First-principles data

At the WC level, the (11-20) surface of V2CP MAX phase (P63/mmc) (6.1 Å film) shows a work function Φ of 4.26 eV.

According to r2SCAN, the hexagonal sodium bismuthide (0001) surface (#194) (5.6 Å thick film) has a work function Φ of 3.62 eV.

At the PBEsol level, the (001) surface of PdSb2 (C2/c) (15.0 Å film) shows a work function Φ of 4.55 eV.

According to PBE, a (311)-cut slab of rhodium (roughly 11 Å in thickness, outermost Rh sites occupied by Ru) has a work function Φ of 4.69 eV.

According to PBEsol, the tantalum monoboride (0 0 1) surface (#63) (6.3 Å thick film) has a work function Φ of 3.76 eV. Measurements on TaB (Cmcm) find a work function of 2.89 eV.

According to PBEsol, the bismuth arsenide (1 0 0) surface (#12) (14.4 Å thick film) has a work function Φ of 4.32 eV.

At the r2SCAN level, the Co2 Ni1 Si6 (1 0 0) surface (#139) (5.6 Å thick film) shows a work function Φ of 4.98 eV.

According to r2SCAN, the Mg1 Ni2 P1 (1 0 0) surface (#62) (16.0 Å thick film) has a work function Φ of 3.43 eV.

According to PBE, the N2 V1 W1 (1 0 0) surface (#44) (5.7 Å thick film) has a work function Φ of 4.44 eV.

According to PBEsol, the C1 Hf1 N2 Nb2 (0 1 0) surface (#44) (4.4 Å thick film) has a work function Φ of 3.05 eV.

At the r2SCAN level, the (110) surface of PdNiGeSi (Pmm2) (4.6 Å film) shows a work function Φ of 4.74 eV.

At the PBE level, the Hg3 Li1 (0001) surface (#194) (7.2 Å thick film) shows a work function Φ of 3.84 eV.

At the PBE level, the platinum diantimonide (11-20) surface (#164) (9.8 Å thick film) shows a work function Φ of 4.50 eV.

According to PBE, Br_{Te} (3-fold site) in a sheet of antimony telluride (on 1 of 21 sublattice sites) (remark: doubtful) has a work function Φ of 4.15 eV.

At the PBEsol level, the Ca1 Co1 Ni1 P2 (1 0 0) surface (#119) (7.7 Å thick film) shows a work function Φ of 3.98 eV.

According to PBE+D4, the (010) surface of MgCuAl2 (Cmcm) (13.8 Å film) has a work function Φ of 3.69 eV.

At the AM05 level, a (001) film of WMo2Si6 (about 10 Å thick ({100} on the underlying tetragonal axes)) shows a work function Φ of 4.58 eV.

At the r2SCAN+rVV10 level, a two-dimensional crystal of Ge1 In2 Te4 (#160) (2 monolayers) (remark: doubtful) shows a work function Φ of 5.27 eV.

According to PBE, the FeSi-type cobalt monosilicide (0 0 1) surface (4.4 Å thick film) has a work function Φ of 4.61 eV. In experiments on CoSi (P213), the work function is 4.87 eV (polycrystal).

According to revPBE, the rock-salt zirconium nitride (0 0 1) surface (9.1 Å thick film) has a work function Φ of 1.86 eV. In experiments on ZrN (Fm-3m), the work function is 3.9 eV.

According to PBEsol, the dihafnium sulfide (10-10) surface (#194) (11.6 Å thick film) has a work function Φ of 3.96 eV.

At the r2SCAN level, the Ge3 Pb1 (11-20) surface (#156) (10.5 Å thick film) shows a work function Φ of 4.52 eV.

According to PBEsol, the hexagonal niobium disilicide (0001) surface (4.4 Å thick film) has a work function Φ of 4.37 eV. Measurements on NbSi2 (P6222) find a work function of 4.18 eV (298 K).

According to AM05, the (100) surface of epsilon-Ag3Sn (Pmmn) (4.8 Å film) has a work function Φ of 4.30 eV.